Q: What does r²SCAN+rVV10 give for the B_Ga–Sc_Ga complex at a (21$\bar{3}$0)-oriented 180° domain wall in wurtzite-phase GaN (IDB*, kink density 1 per 2.5 cells, wall displacement via kink migration, defect charge state q = 0, located at (0.333, 0.667, 0) and (-0.667, -0.333, 0) in the non-polar reference (parent) cell, wall coverage one per 87 Å²)?
A: The min. B bond length (most stable DW site) is 1.62 Å, the net Bader charge of B at its preferred position at the wall is 2.22 e, the min. Sc bond length (most stable DW site) is 2.04 Å, the net Bader charge of Sc at its preferred position at the wall is 1.90 e, the min. B bond length (preferred domain) is 1.61 Å and the Bader charge on B in the energetically favoured domain is 2.20 e.